{"compound": "Hf4ZrS5Se5", "space_group": "P3m1", "method": "DFT (LDA)", "remark": "doubtful: the gap is so narrow that the bands may be inverted", "hole effective mass mh* harmonically averaged over directions [m_0]": 0.242}
{"compound": "GaAl4N5", "space_group": "I4/m, no. 87", "method": "AK13", "hole effective mass mh* harmonically averaged over directions [m_0]": 0.628}
{"compound": "YLuGe2O7", "space_group": "C2", "method": "DFT (LDA)", "hole effective mass mh* harmonically averaged over directions [m_0]": 2.095}
{"compound": "CsRb2TlCl4", "space_group": "I4/mmm, no. 139", "method": "DFT (r2SCAN)", "hole effective mass mh* harmonically averaged over directions [m_0]": 0.759, "ω_max(Γ) of the simulation cell [1/cm]": 148.5}
{"compound": "K2CaMgF6", "space_group": "Fm-3m, no. 225", "method": "DFT (LDA)", "remark": "doubtful", "hole effective mass mh* harmonically averaged over directions [m_0]": 3.016}
{"compound": "Cs2Li2MgZnS4", "space_group": "C222, no. 21", "method": "r²SCAN+D4", "remark": "doubtful", "hole effective mass mh* harmonically averaged over directions [m_0]": 1.747}
{"compound": "CsRbK2OI2", "space_group": "I4mm, no. 107", "method": "r²SCAN+D3(BJ)", "remark": "doubtful", "hole effective mass mh* harmonically averaged over directions [m_0]": 1.977}
{"compound": "MgZn4Se5", "space_group": "I-4, no. 82", "method": "r²SCAN+D4", "hole effective mass mh* harmonically averaged over directions [m_0]": 0.332}